First-principles data

Within MACE-MPA-0 (machine-learned potential), trigonal Pb3C2Ge in P3m1, No. 156 (-0.75% equibiaxial strain in (0001)) is found to have an energy relative to the unstrained cell of 0.496 meV/atom and a mean in-plane stress, positive in tension of -0.489 GPa.
tetragonal MgV2F8 in I4/mmm, No. 139 was studied in PBE+U, where its formation energy equals -3.25 eV per atom.
Within SCAN, rock-salt terbium monoarsenide (-0.75% equibiaxial strain in (001)) is found to have a theoretical band gap of 0.00 eV.
tetragonal ordered Ge0.75Si0.25 in P-4m2, No. 115 (+2% [001] uniaxial strain, lateral dimensions fixed) was studied in rev-vdW-DF2 (remark: without LO-TO splitting), where its highest zone-center phonon frequency equals 375 cm⁻¹.